First-principles data

With HSE06 on r²SCAN geometries, we obtain for a Ga atom (bonded to 5 O; 3.98 Å from the defect) at interstitial H (charge -1; as a hydroxyl; nearest metals Zn at 2.3 Å, Ga at 2.3 Å, Ga at 2.4 Å, Ga at 2.7 Å and Ga at 3.0 Å) in amorphous Ga-Zn oxide (Ga:Zn = 5:1) (remark: such values missed their lab check; a learned potential made the glass; metals trap two of the electrons; includes a lasting rearrangement of the glass) a ⁷¹Ga NMR quadrupolar coupling parameter C_Q of 9.5 MHz. With HSE06 on r²SCAN geometries, we obtain for a Ga atom (bonded to 4 O; 3.71 Å from the defect) at an O vacancy (charge 0; the missing O was bonded to 3 Ga; nearest metals Ga at 1.3 Å, Ga at 1.8 Å, Ga at 2.9 Å, Zn at 3.4 Å and Ga at 3.5 Å) in amorphous Ga-Zn mixed oxide with a molar Ga-to-Zn ratio of 2:1 (remark: such values missed their lab check; a learned potential made the glass; includes a lasting rearrangement of the glass) a ⁷¹Ga NMR quadrupolar coupling parameter C_Q of -16.8 MHz.